Calculated properties

Ti2SnS5Se (P3m1) / optB88-vdW / density of states within about 0.2 eV of the Fermi energy 0.151 states/eV per atom
infinite-layer CaCuO<sub>2</sub>, +1.5% uniaxial strain along [110], other dimensions held / r²SCAN / density of states within about 0.2 eV of the Fermi energy 0.176 states/eV per atom / average Fermi velocity 6.713 10⁵ m/s / energy relative to the unstrained structure 2.978 meV/atom / uniaxial stress (+ tensile, − compressive) 5.420 GPa
In1 Ir2 Y2 (#71) / PBEsol / density of states within about 0.2 eV of the Fermi energy 0.665 states/eV per atom / Hill-averaged shear modulus G<sub>H</sub> 40.81 GPa / VRH Young's modulus 110.4 GPa / ν<sub>VRH</sub> 0.353 / polycrystalline P-wave velocity 4.089 km s⁻¹ / polycrystalline transverse sound velocity 1.949 km s⁻¹
BaAgGe3 (I4mm) / LDA / density of states within about 0.2 eV of the Fermi energy 0.230 states/eV per atom
AuAg (I41/amd) / HSE12s / density of states within about 0.2 eV of the Fermi energy 0.238 states/eV per atom / average Fermi velocity 13.89 10⁵ m/s
C1 Ge5 (#119) / TASK / density of states within about 0.2 eV of the Fermi energy 0.033 states/eV per atom
Ni2 Sb2 Sr1 (#164) / PBEsol+SOC / density of states within about 0.2 eV of the Fermi energy 0.623 states/eV per atom
Eu1 Ge3 Pd1 (#107), on the lattice of EuNiGe3 / N12 / density of states within about 0.2 eV of the Fermi energy 0.450 states/eV per atom / spin polarization near the Fermi level 29.94 % / maximum atom-resolved spin moment 6.562 Bohr magnetons
O1 Pb4 Sb2 (#139) / PBEsol+SOC / density of states within about 0.2 eV of the Fermi energy 0.189 states/eV per atom
Al2 As1 In2 N3 (#6), -2% biaxial strain in the (001) plane / r2SCAN+SOC / density of states within about 0.2 eV of the Fermi energy 0.112 states/eV per atom / energy relative to the unstrained structure 9.092 meV/atom / mean in-plane stress σ<sub>∥</sub> (positive = tensile) -4.859 GPa
Cu1 Mg2 Pd1 (#123) / HSE06 (remark: doubtful) / density of states within about 0.2 eV of the Fermi energy 0.246 states/eV per atom / average Fermi velocity 11.89 10⁵ m/s
Sn2 Ta1 V1 (#107), at 2 GPa / HISS / density of states within about 0.2 eV of the Fermi energy 0.404 states/eV per atom / average Fermi velocity 3.152 10⁵ m/s